First-principles data

4H-SiC, platinum incorporated on the silicon sublattice, 4H, hexagonal Si site, charge state +2 / DFT (PBEsol) (remark: from a small supercell, whose images affect the defect strongly) / isotropic on-site force constant of Pt: 19.5 eV/Å²